Calculated properties

Q: What does DFT-LDA give for Mn3Al3SiGe2 (space group Amm2) (remark: doubtful: it includes the strain energy of another functional's geometry)?
A: The relative energy vs. Fmm2 ordering is 0.065 meV per atom.

Q: What does TM give for Ag2 Cd1 Se2 Si1 Te2 (space group Pm, no. 6) (remark: doubtful: it includes the strain energy of another functional's geometry)?
A: The relative energy vs. Fmm2 ordering is -3.049 meV per atom.

Q: What does GGA-PBEsol give for Ga2 In2 S1 Te3 (space group Cmmm, no. 65)?
A: The relative energy vs. Fmm2 ordering is -1.155 meV per atom.

Q: What does SG4 give for Co4 Cr3 Fe1 (space group Pmm2, no. 25) (remark: doubtful: it includes the strain energy of another functional's geometry)?
A: The relative energy vs. Fmm2 ordering is 0.097 meV per atom.

Q: What does GGA-PBEsol give for Cd1 Cu2 Ge1 S2 Te2 (space group C2, no. 5)?
A: The relative energy vs. Fmm2 ordering is 13.58 meV per atom.